r2SCAN with semicore states gives a Ga atom (bonded to 4 O at 1.81 to 1.94 Å) in gallium zinc oxide (amorphous, 2 Ga per 1 Zn) (undefected host, quenched structure no. 6) (remark: such values missed their lab check; a learned potential made the glass) a quadrupole coupling C_Q of ⁷¹Ga of 23.4 MHz.

HISS gives Tc on Si's site in α-quartz SiO2 (space group P3221) (net spin 2 μB at charge +1 and 1 μB at charge 0) (remark: the spin is unsure; such barriers missed their lab check, and real ones can be far lower) a classical capture barrier from the configuration-coordinate curves (hole capture at charge 0) of 1.79 eV and a Marcus capture barrier (hole capture at charge 0) of 1.37 eV.

RPBE//rev-vdW-DF2 gives the reaction Cu(cyclo[CCH2CH2CHCHCH2CH2CH])(hfac)* → Cu(hfac)* + cyclo[CCH2CH2CHCHCH2CH2CH]* on Al/Cu-terminated θ-CuAl2(101) (hfac: hexafluoroacetylacetonate) (remark: the saddle has no imaginary mode on a rigid slab; the barrier may be too low, as DFT didn't follow the whole path) an activation barrier from the adsorbed reactant of 0.04 eV.

r2SCAN meta-GGA gives S on the Zn site (S_{Zn}) in zinc-blende SZn (space group F-43m, #216) (M_tot = 1 μ_B at q = +1, M_tot = 0 μ_B at q = 0) (remark: such energies were too low in their lab check) a vertical emission energy if radiative (electron capture at charge +1) of 1.77 eV and a vertical photoionization energy (hole release from charge +1) of 0.94 eV.

r2SCAN meta-GGA predicts that an In atom (bonded to 6 O; to 5 O without the defect; 3.77 Å from the defect) at an O vacancy with one H 4.2 Å away (charge -1; as H on metal; the missing O was bonded to 2 In, 1 Ga and 1 Zn; the metals nearest to the vacant site are In at 1.6 Å, In at 2.0 Å, Zn at 2.2 Å, Ga at 3.3 Å and Ga at 3.4 Å) in a-InGaZnO4 (remark: such values missed their lab check, which had only other elements; a learned potential made the glass; metals trap two of the electrons, and in HSE06 such forms are almost never as stable as charge +1) has a quadrupole coupling C_Q of ¹¹⁵In of 274 MHz and a field-gradient asymmetry η of 0.29.

DD-r2SCAN predicts that a Re atom occupying an Al lattice site (Re_{Al}) in 2H-AlN (total magnetic moment 0 μB for q = 0 and 1 μB for q = -1, metastable configuration at q = -1) (remark: such barriers missed their lab check, and real ones can be far lower) has a classical capture barrier from the configuration-coordinate curves (electron capture at charge 0) of 0.27 eV and a Marcus capture barrier (electron capture at charge 0) of 0.19 eV.

HISS predicts that arsenic vacancy (V_As) in the vicinity of the HfO2/GaAs(110) interface (GaAs side of interface 1 (upper (110) face, against HfO2), 0.9 Å deep, coordinated by 3 Ga + 1 Hf) (remark: one site in one model; a metastable level in HSE06; includes a wider rearrangement of the stack; the defect moves or rebonds away from this site; not converged with the cell's size; the same calculation in HSE06 missed its lab check) has a transition level above valence band of GaAs (-1/-2) of 1.40 eV.

r2SCAN meta-GGA gives a Zn atom (bonded to 4 O; 2.29 Å from the defect) at an O vacancy holding one H (charge +1; as H on metal; the missing O was bonded to 2 In and 2 Zn; nearest metals Zn at 1.5 Å, In at 2.2 Å, In at 2.3 Å, Zn at 2.3 Å and Zn at 3.4 Å) in amorphous In-Ga-Zn oxide (In:Ga:Zn = 3:1:1) (remark: not checked against measurements; a learned potential made the glass; without the cell's charged background, about 0.2 eV higher per unit of positive charge; with the core hole its sign may differ) an initial-state Zn 1s binding-energy shift (relative to its element's mean in the defect-free film) of 0.15 eV and an initial-state Zn 1s binding-energy shift (relative to the same atom without the defect) of -0.17 eV.

r2SCAN on r2SCAN+rVV10 geometries gives the reaction Si-Si + HCl → Si-Cl + H-Si of one molecule with one Si-Si bond in amorphous Si40O70 (SiOₓ, x = 1.75) (one 2.3-Å bond chosen because its product lies low, the Si under attack bonded to 3 O and 1 Si, the departing Si to 3 O and 1 Si at 110°, 110° and 111° to that bond) (remark: barely checked against measurements; the glass is a bond-switching model; other bonds change too; probably about 0.2 eV too low, to judge by coupled cluster on molecules; the highest of 2 saddles) a transition-state energy (relative to the free gas and the empty glass) of 2.14 eV and an activation barrier (from the molecule's lowest state beside the bond) of 2.34 eV.

HSE06 hybrid DFT predicts that V_O + 2H near the SiO2/4H-SiC(11-20) interface (0.6 Å into the a-SiO2 from interface 1) (remark: one site in one model; the passivant doesn't stay bonded at the defect; involves a charge that breaks a bond of the interface's own; not checked against measurements) has a binding energy (positive if bound) relative to 2 separate atoms of interstitial H 2.1 Å into the amorphous SiO2 (Fermi level at mid-gap of 4H-SiC) of 1.30 eV and a binding energy (positive if bound) relative to 2 separate atoms of interstitial H 2.1 Å into the amorphous SiO2 (Fermi level at the CBM of 4H-SiC) of -0.95 eV.

rev-vdW-DF2 gives the reaction O3* → O2* + O* on Ir(111) precovered with 1.2 (EtCp) per nm² (1.61 nm² cell) (remark: this method missed its lab check on clean surfaces' barriers; no saddle, as the path falls straight to the products) an energy of the proposed path's top above the separately adsorbed products of 2.10 eV and an energy of the proposed path's top relative to the gas-phase reactant of -2.91 eV.

DD-PBE0 on r2SCAN+rVV10 geometries gives SrTiO3 (perovskite, 8 f.u. cell, 1 Bi in place of Sr, 1 Sc in place of Ti) (one quasi-random cell, stress-free, space group R3) (remark: not checked against measurements) a theoretical band gap of 4.0 eV.

binary-encounter-Bethe (BEB) theory on G0W0 levels//ωB97X-D3(BJ) predicts that gaseous SeH(CF3) (name: hydrido(trifluoromethyl)selenium) (remark: not checked against measurements) has a total electron-impact ionization cross section at 12 eV of 0.304 Å², a total electron-impact ionization cross section at 15 eV of 0.931 Å², a total electron-impact ionization cross section at 20 eV of 2.42 Å², a total electron-impact ionization cross section at 30 eV of 5.19 Å², a total electron-impact ionization cross section at 50 eV of 7.88 Å² and a total electron-impact ionization cross section at 70 eV of 8.79 Å².

DFT (PBEsol) predicts that Mg/W co-doped rocksalt GaN with 6.25% Mg and 2.08% W on the cation sites (stress-free, Ga44Mg3WN48 SQS supercell, one configuration) (remark: the same calculation in r2SCAN+rVV10 missed its lab check) has an energy relative to the wurtzite phase of 727.2 meV per formula unit.

LDA on r2SCAN+rVV10 geometries gives a shorted MIM capacitor with a wurtzite Al0.67Sc0.33N(0001) dielectric and Mo(110) electrodes (8 cation planes thick, ordered alloy with zigzag chains of the rarer cation, bcc Mo strained to fit the film, abrupt single-domain model, with 1 N removed and 1 O added for each outermost cation at its top interface) (remark: not checked against measurements) a difference between the polarities in the two interfaces' mean electron barrier (polarized up minus down) of -0.32 eV and an energy difference between the polarities (polarized up minus down) of -0.95 J/m².

r2SCAN+rVV10 predicts that the etch step (*Ge)2GeBr2 + H2O(g) → (*Ge)GeBr2(OH) + *GeH (H2O breaking the Ge-Ge back bond; once the site has reacted with 1 Br2) on Br/Ge(100)-(2×1) with Br-Ge-Ge-Br dimers (1.28 nm² surface cell) (remark: includes the strain of a crowded layer; one ligand starts as a bridge to another atom; other bonds change too) has a change in the cell's outward dipole (with the products adsorbed, from the surface before the step) of 0.01 e Å.

DFT-LDA gives rutile TiO2 with 2 Sc for Ti and 1 Mo for Ti in 16 formula units (lowest arrangement found, stress-free, space group Fmm2, the ideal rutile cell's axes a ≤ b) (remark: the same calculation in r2SCAN+rVV10 missed its lab check; the rutile cell can't hold a distortion that may lower it; functionals give different space groups; the cell is polar, so this may be a frozen ferroelectric's response; undoped rutile TiO2 comes out much too soft) a soft-mode frequency along a of 41 cm-1, a soft-mode frequency along b of 41 cm-1, a soft-mode frequency along c of 55 cm-1, a soft-mode share of the ionic permittivity along a of 0.25, a soft-mode share of the ionic permittivity along b of 0.25 and a soft-mode share of the ionic permittivity along c of 0.67.

HSE06 hybrid DFT gives an interstitial Ta atom (Ta_{i}) in zinc-blende CSi (in the lowest-energy configuration along its migration path) (remark: not checked against measurements) a relaxation volume (charge +4, Fermi level at the valence band top) of 16.9 Å³ and a relaxation volume (charge +4, Fermi level at the conduction band bottom) of 15.3 Å³.

r2SCAN on r2SCAN+rVV10 geometries gives a Si atom (bonded to 3 H and N, and to 2 Mo of the surface) of intact adsorbed SiH3(NMe2) on clean Mo(110) (surface coverage 0.89 nm⁻²) (remark: at best metastable, as a reacted form is lower) a Bader charge of Si (ground state) of 1.83 e, a Bader charge of Si (with the core hole, counting its charge) of 0.92 e and an adsorbate's gain of Bader electrons with the core hole (which overstates the charge transfer) of 0.96.

LAK on r2SCAN geometries gives an O atom (bonded to 3 In and 1 Ga; 2.80 Å from the defect) at an O vacancy holding one H (charge +1; as H on metal; the missing O was bonded to 1 Ga and 3 Zn; nearest metals Ga at 1.8 Å, Zn at 2.1 Å, Zn at 2.4 Å, Zn at 2.5 Å and In at 3.2 Å) in amorphous indium gallium zinc oxide with an atomic ratio of In:Ga:Zn = 3:2:1 (remark: such values missed their lab check; a learned potential made the glass) a quadrupole coupling C_Q of ¹⁷O of 2.54 MHz.

HISS predicts that S on O's site next to a vacancy of O in monoclinic HfO2 (space group P21/c) (on the O site with 3 Hf neighbours at a mean 2.08 Å and the O site with 3 Hf neighbours at a mean 2.08 Å, net spin 0 μB at charge +2 and 1 μB at charge +1, in a metastable form at charge +1) (remark: it has rearranged away from the named sites; from an extrapolated curve; such barriers missed their lab check, and real ones can be far lower) has a classical capture barrier from the configuration-coordinate curves (electron capture at charge +2) of 0.09 eV.

PBEsol ΔSCF on r2SCAN+rVV10 geometries predicts that a C atom (bonded to 3 H and N; one of 4 alike) of intact adsorbed SiMe2(NMe2)2 on clean Al(111) (surface coverage 0.91 nm⁻²) (remark: not checked against measurements; the hole is probably overscreened in this small cell) has a core-level C 1s binding-energy shift (relative to C bonded to 3 H and N in gaseous SiMe2(NMe2)2, after adding the adsorbate-free surface's work function) of -0.61 eV.

HSE06 hybrid DFT gives V_N + S near the Al2O3/GaN(0001) interface (in the GaN, 1.5 Å away from interface 1 with Al2O3, gallium face (0001)) (remark: one site in one model; the defect moves or rebonds away from this site; includes a wider rearrangement of the stack; not checked against measurements) a binding energy (positive if bound) relative to a free S atom (charge +1 before and after) of 4.16 eV, a binding energy (positive if bound) relative to a free S atom (Fermi level at mid-gap of GaN) of 4.16 eV and a binding energy (positive if bound) relative to a free S atom (Fermi level at the CBM of GaN) of 4.16 eV.

RPBE on r2SCAN geometries gives a Re atom occupying a Ru lattice site (Re_{Ru}) in AlRu (space group Pm-3m, #221) (chemical potentials bounded by the elemental phases or spontaneous vacancy formation, competing compounds not considered) (remark: not checked against measurements) a solution energy (Ru-rich, Re from bulk Re) of 1.22 eV and a solution energy (Al-rich, Re from bulk Re) of -0.04 eV.